crystal, space group, case, expt., method, result
BSiTa₃Ti, #39, -, -, DFT-r2SCAN, crystal density 11.94 g/cc; decomposition energy (negative if stable) 78 meV/atom; E_coh 7.16 eV per atom; electronic density of states at the Fermi level N(EF) 0.49 per eV per atom
Cs₂GdO₄Tl, #166, -, -, DFT-r2SCAN, crystal density 7.66 g/cc; decomposition energy (negative if stable) 33 meV/atom; E_coh 4.28 eV per atom
F₆MgMn, #148, -, "density 3.39 g/cm³ (LiSbF6 type, X-ray density)", DFT-r2SCAN, crystal density 3.43 g/cc; decomposition energy (negative if stable) -88 meV/atom; E_coh 4.40 eV per atom
KHBPO5, Cc, -, -, DFT-r2SCAN, crystal density 2.44 g/cc; decomposition energy (negative if stable) 20 meV/atom; E_coh 5.25 eV per atom
AgF₄Ni, #10, -, -, r2SCAN+U, crystal density 5.10 g/cc; decomposition energy (negative if stable) 68 meV/atom; electronic density of states at the Fermi level N(EF) 0.17 per eV per atom
Cl₆Rb₂Se, #225, -, density 3.07 g/cm³ (cubic I1_1), DFT-r2SCAN, crystal density 3.00 g/cc; decomposition energy (negative if stable) -90 meV/atom; E_coh 2.64 eV per atom
hexagonal FeGe, #191, -, -, DFT-r2SCAN, crystal density 7.27 g/cc; decomposition energy (negative if stable) 58 meV/atom; E_coh 4.26 eV per atom; electronic density of states at the Fermi level N(EF) 0.64 per eV per atom
pyrochlore-type O₃PbTi, -, -, O3PbTi (P4mm): density 7.9 g/cm³ (single crystal), DFT-r2SCAN, crystal density 7.48 g/cc; decomposition energy (negative if stable) 209 meV/atom; E_coh 5.54 eV per atom; electronic density of states at the Fermi level N(EF) 0.41 per eV per atom
CPtZr, #216, -, -, DFT-r2SCAN, crystal density 10.06 g/cc; decomposition energy (negative if stable) 1329 meV/atom; E_coh 5.94 eV per atom
chalcopyrite As₂CdSi, -, -, "density 5.12 g/cm³ (chalcopyrite, from lattice constants)", DFT-r2SCAN, crystal density 5.04 g/cc; decomposition energy (negative if stable) -48 meV/atom; E_coh 3.07 eV per atom
KMnO₄, #62, spin polarisation off, "KMnO4 (Pnma): density 2.703 g/cm³ (293 K), cohesive energy 2203.8 kJ/mol (enthalpy of atomisation at 298 K)", DFT-r2SCAN, crystal density 2.85 g/cc; E_coh 4.13 eV per atom
Ni₃S₄Se₂, #14, -, -, DFT-r2SCAN, crystal density 4.63 g/cc; decomposition energy (negative if stable) 96 meV/atom; E_coh 3.72 eV per atom
U2O2Te, I4/mmm, -, -, r2SCAN+rVV10, crystal density 10.50 g/cc; decomposition energy (negative if stable) -65 meV/atom; E_coh 6.72 eV per atom
CrFe₃O₈Sr₄, #123, -, -, DFT-r2SCAN, crystal density 5.30 g/cc; decomposition energy (negative if stable) 89 meV/atom; E_coh 5.27 eV per atom; electronic density of states at the Fermi level N(EF) 0.03 per eV per atom
HfNi₂Te₂, #166, -, -, DFT-r2SCAN, crystal density 8.22 g/cc; E_coh 4.55 eV per atom; electronic density of states at the Fermi level N(EF) 0.205 per eV per atom
Bi₂O₃, #8, -, "Bi2O3 (P21/c): cohesive energy 1735.6 kJ/mol (298.15 K, enthalpy of atomisation at 298 K); Bi2O3 (α, P21/c): density 9.2 g/cm³ (directly measured density)", r2SCAN+rVV10, crystal density 8.47 g/cc; decomposition energy (negative if stable) 161 meV/atom; E_coh 3.91 eV per atom